When Ca3Mg6SbP2As3 (P31m) is calculated with DFT (r2SCAN), the heat of formation is -1.08 eV/atom.
Experimentally, KAs (P212121) has a formation enthalpy of -102.9 kJ/mol (298 K). We ran hybrid DFT (HSE06) on orthorhombic potassium arsenide KAs (P2_12_12_1, orthorhombic) and found that its heat of formation is -0.51 eV/atom.
When monoclinic MgZnBiSbN4 (Pc, monoclinic) is calculated with MACE-MPA-0+D3(BJ) (machine-learned potential) (remark: doubtful: it relaxed to a cell whose proportions differ from the given one's by over 8%), the heat of formation is -0.04 eV/atom.
We ran DFT-PBEsol on orthorhombic intermetallic Pt3Ir2Co (Cmmm, orthorhombic) and found that its heat of formation is 0.07 eV/atom.
When Ti6WAl5 (Cmmm) is calculated with SevenNet-0 (machine-learned potential), the heat of formation is -0.42 eV/atom.
When tetragonal intermetallic MnFe5Ni6 (P4/mmm, tetragonal) is calculated with rev-vdW-DF2 (remark: doubtful: it includes the strain energy of another functional's geometry), the heat of formation is -0.03 eV/atom.
We ran r2SCAN+D3(BJ)-ATM on CaIr2Al9 (P6/mmm) and found that its heat of formation is -0.54 eV/atom.
We ran DFT-PBEsol on monoclinic intermetallic V3Cr3W2 (C2, monoclinic) (remark: doubtful: it relaxed to a cell whose proportions differ from the given one's by over 8%) and found that its heat of formation is -0.05 eV/atom.